Simulation summary

Calculations on La<sub>6</sub>Bi<sub>3</sub>Te<sub>2</sub>Se (C2/m, #12) with r2SCAN+rVV10 yield a minimum lanthanum–selenium bond distance d<sub>min</sub> of 3.13 angstrom, a minimum lanthanum–bismuth bond distance d<sub>min</sub> of 3.22 angstrom and a minimum lanthanum–tellurium bond distance d<sub>min</sub> of 3.25 angstrom.

Calculations on Na<sub>2</sub>Ir(OH)<sub>6</sub> (P-1, #2) with r2SCAN+rVV10 yield a m*<sub>e</sub> (∥ layers) of 38 m_e, a m<sub>e</sub>* (DOS) of 16 m_e, an effective density of states in the conduction band at 300 K of 1.6e+21 per cm³, a spacing of the two lowest conduction bands in the spin channel of the CBM of 2.51 eV, a hole effective mass m<sub>h</sub>* of 7.5 m_e and an effective mass of holes within the layers of 6.8 m_e.